## hydroxylated HfO2 (monoclinic) (-111), 2.3 terminal + 2.3 bridging OH/nm^2, reaction O-H* + WF6 → O-WF5* + HF (first ligand exchange), 1.31 nm² cell
r²SCAN+rVV10 results
remark: not checked against measurements
reaction energy ΔE, separated reactants → separated products, at the most favorable site found: -2.30 eV

## 4H-SiC(0001) with each surface Si atom singly terminated by hydrogen, band of the Si-H stretch of SiH bonded to three C (4 modes per cell) at the reacting site before the step Si-H* + SiMe3(NMe2) → Si-SiMe3* + HNMe2, 1.0 nm² cell
rev-vdW-DF2 results
average length of the stretching bonds: 1.502 Å